Zn(OH)2·H2O (Pc) / r2SCAN meta-GGA / total magnetic moment per atom: 0.00 μB/atom
CrVH2 (C2/m) / r2SCAN meta-GGA / atomic volume: 8.2 Å³/atom
Be2MgP2 (P-3m1) / AFQMC on cohesion (against r²SCAN) / AFQMC correction to E_coh: -0.04 eV atom⁻¹
TlSc2F7 (C2/m) / r²SCAN+rVV10 / total magnetic moment per atom: 0.00 μB/atom
YMnFeO4 (Imma) / r2SCAN meta-GGA / largest atomic magnetic moment: 3.88 μB / net magnetization: 0.00 T / lowest energy among non-FM spin configurations, referenced to FM: -196 meV per magnetic atom
SrCaS2 (P4/mmm) / HSE06 hybrid DFT / theoretical Eg: 3.44 eV
Al2Fe15Lu2 (R-3m) / DFT (PBE) / elastic shear modulus: 68 GPa / E: 174 GPa
ThY2O4F2 (P-3m1) / HSE06 hybrid DFT / theoretical Eg: 6.43 eV
RaMgAcTaO6 (P21/m) / r2SCAN meta-GGA / D_calc: 9.16 g/cm3 / decomposition energy (negative if stable): -39 meV atom⁻¹ / atomisation energy per atom: 6.53 eV atom⁻¹
AuCs5As2 (R-3m) / r²SCAN+rVV10 / total magnetic moment per atom: 0.00 μB/atom
La2CoMoO6 (P21/c) / r²SCAN+U / atomic volume: 12.9 Å³/atom
Sr3Co2O8 (R-3m) / r2SCAN meta-GGA / atomic volume: 13.5 Å³/atom